Computed values

r2SCAN+rVV10//rev-vdW-DF2 predicts that the cleavage of one O atom from adsorbed HCO to form CH* and O* on the Sc/Si termination of ScSi(010) (axes chosen so that c < a < b) (remark: the same calculation in rev-vdW-DF2 missed its lab check) has a transition-state energy relative to the adsorbed reactant of 0.82 eV.

ωB97M-V//ωB97X-D3(BJ) predicts that the gas-phase dissociation Pd(OH)(hfac)⁻ → Pd(hfac) + OH⁻ (hfac: hexafluoroacetylacetonato) (remark: not checked against measurements) has a ΔE_diss(0 K) of 3.42 eV.

HSE06 on r2SCAN geometries gives an In atom (bonded to 4 O and 1 H; to 5 O without the defect; 1.90 Å from the defect) at interstitial H (charge -1; as H on metal; nearest metals Ga at 1.6 Å, In at 1.9 Å, Ga at 2.9 Å, In at 3.3 Å and Ga at 3.4 Å) in non-crystalline In–Ga–Zn oxide with [In]:[Ga]:[Zn] = 2:3:1 (remark: such values missed their lab check, which had only other elements; a learned potential made the glass; usually not the lowest form at this charge; includes a lasting rearrangement of the glass) a quadrupole coupling constant C_Q of ¹¹⁵In of 346 MHz.

ωB97M-V/SMD//B3LYP-D4 predicts that the first intermediate in the aqueous cleavage of the Si-O bond of Si(OH)3-OB(OH)2 (a cluster model of borosilicate glass) by two HF (3 further explicit waters, etchant at 1 mol/L, its parts already together, associative path; at this point: adduct) has a Wiberg bond order between the central Si and the leaving O of 0.50, a central Si atomic charge (IAO) of 1.93 e, an IAO-derived partial atomic charge on the O being displaced of -0.84 e and a new-bond Si–F Wiberg index of 0.49.

HSE06 at r2SCAN's lattice predicts that the Y_Hf-H_i complex in HfO2 (Pca2_1) (charge +1, C1 symmetry, local vibrational mode: the 2nd highest of 2, a bend or wag of H across its bond to O) has an ω_harm of 980 1/cm.

PBEsol ΔSCF on r2SCAN+rVV10 geometries gives a C atom (in C2H6Al; bonded to 3 H and Al; one of 2 alike) of the adsorbed product of the step S-H* + AlMe3 → S-AlMe2* + CH4 on Ge(100)-(2×1) with one SH and one H coadsorbed on each dimer in a non-alternating arrangement along the row (0.78 nm⁻² coverage) (remark: not checked against measurements; the product may have lower forms) a C 1s CLS (reference: C bonded to 3 H and Al in TMAl gas) of -1.35 eV.

r²SCAN gives an Sb atom inserted into amorphous Ni50Zr50 (optimized from starting points in the largest free-volume pockets, avg. over sites) (remark: this method missed its lab check; a learned potential made the glass; single hops understate the barrier to diffusion) a smallest single-jump activation barrier of 0.95 eV.

r²SCAN gives an O atom (bonded to 4 In; 3.61 Å from the defect) at an O vacancy with one H 4.3 Å away (charge -1; as H on metal; the missing O was bonded to 1 In and 2 Ga; the metals nearest to the vacant site are Ga at 1.6 Å, Ga at 1.7 Å, In at 1.8 Å, Ga at 2.7 Å and Ga at 4.2 Å) in non-crystalline In-Ga oxide of metal composition In:Ga = 1:1 (remark: such values missed their lab check; a learned potential made the glass; metals trap two of the electrons, and in HSE06 such forms are almost never as stable as charge +1) a ¹⁷O quadrupole coupling constant (C_Q) of -0.91 MHz and an asymmetry ηQ of the quadrupole coupling tensor of 0.84.

r²SCAN gives an O atom (bonded to 3 In; 2.01 Å from the defect) at interstitial H (charge -1; as a hydroxyl; nearest metals Zn at 2.5 Å, Zn at 2.7 Å, In at 2.7 Å, In at 3.0 Å and In at 3.0 Å) in amorphous In-Zn oxide (In:Zn = 2:1) (remark: such values missed their lab check; a learned potential made the glass; the structure isn't a minimum in HSE06; it may ionize in a larger cell; metals trap two of the electrons, and in HSE06 such forms are almost never as stable as charge +1; includes a lasting rearrangement of the glass) a ¹⁷O quadrupole coupling constant (C_Q) of 3.69 MHz and an asymmetry ηQ of the quadrupole coupling tensor of 0.83.

RPBE on rescaled r2SCAN geometries gives an excess chlorine atom in a-Ta4N5 (averaged over cells, 50% occupancy of the most stable site in equilibrium with ideal Cl2 gas) (remark: not checked against measurements; a most stable site has a host atom moved to another place, and a lower one may have been missed; a cell of the glass isn't fully settled; a learned potential made the glass) a log10 of the gas pressure in bar at 25 °C of -7.4, a log10 of the gas pressure in bar at 100 °C of -4.0 and a log10 of the gas pressure in bar at 400 °C of 1.8.

PBEsol on HSE06 geometries predicts that the Be_Si-Be_Si complex in 4H-SiC (4H polytype, charge -1, spin 1/2, on the hexagonal site of Si and the hexagonal site of Si, about C1 symmetry, nucleus: C with 1 Be at 1.80 Å and 3 Si at 1.84 to 1.86 Å, 3.21 Å from the atom with the most spin) has an isotropic HFCC for ¹³C of 9.80 MHz, a ¹³C anisotropic hyperfine parameter b (A∥ = a + 2b) of 6.68 MHz and a Voronoi atomic spin population ρ of 0.064 electrons.

r2SCAN+rVV10 gives the etch step (*O)2SiF2 + F(g) → (*O)SiF3 + *O• (F• breaking the Si-O back bond, from the Si side; once the site has reacted with 1 HF) on α-cristobalite SiO2(101), θ(F) = 4.9 nm⁻² (simulation cell with a 1.63 nm² cross-section parallel to the surface) a Si-F separation at the saddle point (bond formed in the reaction) of 2.19 angstrom, a Si-O separation at the saddle point (bond broken in the reaction) of 1.64 angstrom and a minimum possible magnitude of the TS imaginary frequency of 136 1/cm.

rev-vdW-DF2 predicts that Mo(NH3)Cp2 adsorbed on Mo/N-terminated β-Mo2N(001) (remark: an adsorbate's ring lies on the surface, and has nearly left its metal) has an internal C-H bond length of the adsorbate of 1.15 angstrom and an internal Mo-N bond length of the adsorbate of 2.29 angstrom.

HSE06 ΔSCF on r2SCAN+rVV10 geometries gives a P atom (bonded to 3 H, and to Zr of the surface) of intact adsorbed PH3 on surface-hydroxylated m-ZrO2(-111) (4.5 OH_br/nm²) (0.75 nm⁻² coverage) (remark: not checked against measurements) an EB(P 2p3/2) − EB(P 2p3/2 of P bonded to 3 H in gas-phase PH3) of -0.80 eV.

RPBE//r2SCAN+rVV10 gives the removal of one surface atom as RhCl3(g) on initially bare Rh(100), after adsorbing 10.5 Cl per nm² (1.15 nm² cell) (remark: not checked against measurements; an upper bound; its electronic state is in doubt; r2SCAN+rVV10's magnetism here may be an artefact) a minimum removal energy over the sites sampled, any ligands coming from the surface of 0.47 eV.

HSE06 on r2SCAN geometries gives an In atom (neighbours O at 2.09, 2.12, 2.14, 2.16 and 2.37 Å; nearest metal Ga at 3.08 Å; 4.77 Å from the defect) at an O vacancy with one H 4.7 Å away (charge 0; as H on metal; the missing O was bonded to 1 In and 2 Zn; the metals nearest to the vacant site are In at 1.6 Å, Zn at 2.2 Å, Zn at 2.4 Å, Zn at 3.1 Å and Ga at 3.4 Å) in non-crystalline In–Ga–Zn oxide with [In]:[Ga]:[Zn] = 1:1:2 (remark: a learned potential made the glass; it may ionize in a larger cell; this form is never the stable one in HSE06) a local s spin magnetization inside the PAW sphere of 0.009 electrons, an atomic p spin population (PAW sphere) of 0.004 electrons and a d-orbital spin population in the atom's PAW sphere of 0.001 electrons.

r²SCAN gives the point defect Re_Hf in HfC (Fm-3m) a QTAIM atomic charge q(Re) of 1.32 e, a magnetic moment on the Re atom of 0 μB, an Ω_rel of -7.0 Å³ and a nearest Re–C separation of 2.24 angstrom.

r²SCAN gives an O atom (bonded to 3 Ga; 2.01 Å from the defect) at an O vacancy with one H 2.1 Å away (charge -1; as H on metal; the missing O was bonded to 3 Ga; the metals nearest to the vacant site are Ga at 1.5 Å, Ga at 1.6 Å, Ga at 2.1 Å, Ga at 3.2 Å and Zn at 3.3 Å) in non-crystalline Ga-Zn oxide of metal composition Ga:Zn = 5:1 (remark: not checked against measurements; a learned potential made the glass; metals trap two of the electrons; without the cell's charged background, about 0.2 eV higher per unit of positive charge; with the core hole its sign may differ) an initial-state oxygen 1s core-electron binding energy minus its mean value in the film without defects of -0.45 eV and an initial-state O 1s core-level binding energy shift relative to the same atom in the defect-free structure of 0.07 eV.

optB86b-vdW gives a bilayer of GaSe-type Ga2SSe (Se-Ga-Ga-S from the bottom) on SnS2 in AbC AccA stacking (stacking written from the bottom layer up, anion sites capitalized, lattice mismatch fully accommodated by strain) (remark: not checked against measurements; sensitive to the choice of valence shells) an interlayer gap Δz between the interfacial atomic planes of 3.088 angstrom.

rev-vdW-DF2 predicts that an ordered monolayer of the phosphonic acid C6H7O3P (R-PO(OH)2 → RPO3H* + ½ H2, R = phenyl) on bare WC(0001), ending in W (4.55 molecules per nm², 2 per cell) (remark: this kind of calculation missed its lab check) has a monolayer thickness (top atom of the uncoated surface to top atom of the molecules, excluding H) of 7.3 angstrom.

optB86b-vdW on r2SCAN geometries predicts that the point defect Os_Hf in HfN (Fm-3m) (remark: not checked against measurements) has a defect formation energy of dissolved Os, chemical potentials fixed by bulk Os and bulk Hf of 5.76 eV.

LAK on r2SCAN geometries predicts that a Zn atom (bonded to 4 O; 3.16 Å from the defect) at an O vacancy holding one H (charge +1; as H on metal; the missing O was bonded to 4 Zn; nearest metals Zn at 1.9 Å, Zn at 1.9 Å, Zn at 2.4 Å, Zn at 3.1 Å and Zn at 3.2 Å) in non-crystalline In-Zn oxide of metal composition In:Zn = 1:2 (remark: such values missed their lab check; a learned potential made the glass) has a zinc-67 quadrupolar coupling C_Q of -22.3 MHz.

r2SCAN ΔSCF on r2SCAN+rVV10 geometries predicts that an Al atom (in C4H10AlO; bonded to O and C, and to 2 O of the surface) of the adsorbed product of the step O-H* + AlMe2(OiPr) → O-AlMe(OiPr)* + CH4 on OH-terminated anatase TiO2(001) (4.7 terminal OH nm⁻²) (0.78 nm⁻² coverage) (remark: not checked against measurements; the real surface's full reconstruction is left out; the product may have lower forms) has a shift in aluminum 2p3/2 binding energy from that of aluminum bonded to O and 2 C in dimethylaluminium isopropoxide vapour of -0.69 eV, an initial-state part of the Al 2p3/2 shift (relative to Al bonded to O and 2 C in gaseous AlMe2(OiPr)) of 0.59 eV and a final-state effect on the Al 2p3/2 binding-energy shift with respect to Al bonded to O and 2 C in gaseous dimethylaluminum isopropoxide of -1.28 eV.

rev-vdW-DF2 with HSE06 band edges predicts that the point defect Re_W in WO3 (P2_1/c) (atoms exchanged with reservoirs of the pure elements) (remark: not checked against measurements) has a defect formation energy at mid-gap of 1.53 eV and a defect charge state q (EF at midgap) of 1 e.

transition-state theory with Eckart tunneling on r2SCAN-D4//ωB97X-D3(BJ) gives the gas-phase reaction Si(CH3)3(N(CH3)2) + SiCl(OSiH3)3 → SiCl(CH3)3 + Si(OSiH3)3(N(CH3)2) (second reactant: a molecular model of a chloride; surface modeled: silica) (remark: not checked against measurements; part of the path wasn't followed, so the barrier may be higher) a log10 k_HPL at 100 °C (k in cm³/molecule/s) of -33.4, a log10 k_HPL at 200 °C (k in cm³/molecule/s) of -30.2, a log10 k_HPL at 300 °C (k in cm³/molecule/s) of -28.1 and a log10 k_HPL at 400 °C (k in cm³/molecule/s) of -26.6.

HSE06 predicts that the C_P-H_i complex in zinc-blende InP (most stable geometry for each charge state) has a ΔE^f (q = 0, hydrostatic, ΔV/V0 = -1.5%) of -48 meV, a ΔE^f (q = 0, hydrostatic, ΔV/V0 = +1.5%) of 44 meV, a change in defect formation energy at -2% biaxial strain in the (001) plane, most favorable orientation, charge state 0 of -73 meV, a change in defect formation energy at +2% biaxial strain in the (001) plane, most favorable orientation, charge state 0 of 44 meV, a change in defect formation energy at -1% strain under uniaxial stress along [110] for charge state 0, most favorable orientation of -31 meV and a change in defect formation energy at +1% strain under uniaxial stress along [110] for charge state 0, most favorable orientation of -7 meV.

optB86b-vdW on r2SCAN geometries predicts that Cd migration by the vacancy mechanism in Ni2Al3 (P-3m1) (on Al's site, paired with a vacancy of Al) (remark: not checked against measurements; the host rearranges differently round the pair and the lone vacancy; in the lowest pair an atom of Ni has filled the Al vacancy and left its own site empty) has an impurity–vacancy binding energy (positive if attractive) of 0.40 eV.

r²SCAN predicts that a Zn atom (bonded to 4 O at 1.86 to 2.30 Å) in amorphous Ga-Zn oxide (Ga:Zn = 1:2) (defect-free, quenched sample 6) (remark: such values missed their lab check; a learned potential made the glass; the sign means little, as η is near 1) has a zinc-67 quadrupolar coupling C_Q of 41.7 MHz and an asymmetry ηQ of the quadrupole coupling tensor of 0.94.

r2SCAN+rVV10 gives antipolar orthorhombic (Pbca) Hf0.5Zr0.5O2 doped with 12.5 cat.% Al, charge-compensated by oxygen vacancies on 3.12% of the O sites (εxx = εyy = -2% referred to the polar phase's (111) plane, this phase's own lowest-energy orientation, one SQS realization, Hf14Zr14Al4O62) (remark: not checked against measurements) a shortest axis of the pseudocubic unit cell of 4.953 angstrom, an intermediate edge length of the pseudocubic cell of 5.004 angstrom and a length of the longest pseudocubic cell edge of 5.174 angstrom.

ωB97M-V//ωB97X-D3(BJ) predicts that the gas-phase dissociation MgCp2(NH3)⁺ → MgCp(NH3) + Cp⁺ (remark: not checked against measurements) has a ΔE_diss(0 K) of 4.68 eV.

LDA predicts that planar-constrained hexagonal h-AlN with 25% of the cations replaced by Be and 25% by Sn (stress-free, Al24Be12Sn12N48 SQS supercell, one configuration) (remark: not checked against measurements) has an energy above the wurtzite phase of 287.0 meV per formula unit.

r2SCAN+rVV10//rev-vdW-DF2 gives the reaction TaBr5 (gas) + 5/3 (CH3)3CNH2 (gas) → TaN (solid) + 5/3 CH3C(CH2)CH3 (gas) + 1/3 N2 (gas) + 5 HBr (gas) (remark: this method missed its lab check, putting depositions too far uphill) a ZPE-uncorrected reaction energy (electronic energies only) of 4.24 eV, a ΔG_rxn (200 °C, each gas at 1 bar) of 0.66 eV, a ΔG_rxn (300 °C, each gas at 1 bar) of 0.07 eV and a ΔG_rxn (400 °C, each gas at 1 bar) of -0.53 eV.